DFT results

MoRh₂Al (P4/mmm, tetragonal), (1 1 0) slab, 6.0 Å film by v2-sregTM → density of states within about 0.2 eV of the Fermi level 0.910 states/eV per atom
Sc2InN (Cmcm) by AM05 → density of states within about 0.2 eV of the Fermi level 0.676 states/eV per atom
BaIrIn₂ (R3m, rhombohedral) by r²SCAN → density of states within about 0.2 eV of the Fermi level 0.551 states/eV per atom, mean Fermi velocity 4.254 10⁵ m/s
AuSn₃Sb (P2₁/c, monoclinic), (0 0 1) slab, 12.0 Å film by WC → density of states within about 0.2 eV of the Fermi level 0.436 states/eV per atom